Computed values

crystal & system & functional & remark & isotropic hyperfine interaction with the oxygen-17 nucleus [MHz] & axial component of the ¹⁷O hyperfine tensor, (A∥ − A_iso)/2 [MHz] \\
\hline
monoclinic zirconia & Pb substituting for Zr (Pb_{Zr}), charge -1, spin 1/2, about C1 symmetry, nucleus: O with 2 Zr at 1.99 to 2.10 Å and 1 Pb at 2.17 Å, 2.17 Å from the atom with the most spin & r²SCAN on HSE06 geometries & this charge is never the stable one; in a test radical the isotropic part was over 25% off the all-electron value & -60.2 & -16.3 \\